Simulation summary

According to r2SCAN, Fe on Ga's site with added H near the interface of amorphous Al2O3 on amorphous InGaZnO4 (2.3 Å into the amorphous InGaZnO4 from interface 1) (remark: one site in one model; one charge is only metastable; the same calculation in HSE06 missed its lab check) has a +1/0 CTL referenced to the VBM of amorphous InGaZnO4 of 2.87 eV.

At the HSE06 level, oxygen vacancy (V_O) close to the interface between amorphous SiO2 and amorphous InGaZnO4 (model 2) (1.2 Å deep in a-InGaZnO4, measured from interface 1) (remark: one site in one model; one charge is only metastable; the glass itself may hold the carrier; the defect moves or rebonds away from this site; a nearby site is lower; a lower structure may be missing; this method missed its lab check) shows a +2/0 CTL referenced to the VBM of amorphous InGaZnO4 of 2.88 eV.